We ran LAK + Boltzmann transport with a constant relaxation time on Pt$_{5}$TlSi (P4/mmm, No. 123) (r2SCAN structure) (remark: the same calculation in r2SCAN missed its lab check on Hall coefficients for a constant mean free path) and found that its ordinary Hall effect (OHE) coefficient in a weak a-axis magnetic field at 295 K (negative for electrons) is 4.81 ×10⁻¹⁰ m³/C, its R$_{H}$ (ordinary, B → 0, B ∥ c, T = 295 K, negative if electron-like) is 2.06 ×10⁻¹⁰ m³/C and its direction-averaged ordinary low-field Hall coefficient R$_{H}$ at 295 K (negative for electrons) is 3.89 ×10⁻¹⁰ m³/C.
When L12 Al$_{3}$Lu (Pm$\bar{3}$m, No. 221) is calculated with RPBE + Boltzmann transport with electron-phonon scattering (remark: the same calculation in r2SCAN missed its lab check on Hall coefficients for a constant mean free path), the ordinary R$_{H}$ (295 K, B → 0) is -2.61 ×10⁻¹⁰ m³/C and the lattice-scattering-limited Hall mobility at 295 K is 29 cm2/V·s.
We ran PBEsol + Boltzmann transport with a constant relaxation time on kingstonite (Rh$_{3}$S$_{4}$) (C2/m, No. 12) (r2SCAN structure, axes c < a < b) (remark: the same calculation in r2SCAN missed its lab check on Hall coefficients for a constant mean free path; the mean Hall coefficient's sign depends on the scattering that is assumed) and found that its direction-averaged ordinary low-field Hall coefficient R$_{H}$ at 295 K (negative for electrons) is -0.516 ×10⁻¹⁰ m³/C.
When CaPt$_{5}$ (P6/mmm, No. 191) (r2SCAN structure) is calculated with LAK + Boltzmann transport with a constant relaxation time (remark: the same calculation in r2SCAN missed its lab check on Hall coefficients for a constant mean free path; the mean Hall coefficient's sign depends on the scattering that is assumed), the ordinary Hall effect (OHE) coefficient in a weak a-axis magnetic field at 295 K (negative for electrons) is 0.817 ×10⁻¹⁰ m³/C, the R$_{H}$ (ordinary, B → 0, B ∥ c, T = 295 K, negative if electron-like) is 2.09 ×10⁻¹⁰ m³/C and the direction-averaged ordinary low-field Hall coefficient R$_{H}$ at 295 K (negative for electrons) is 1.24 ×10⁻¹⁰ m³/C.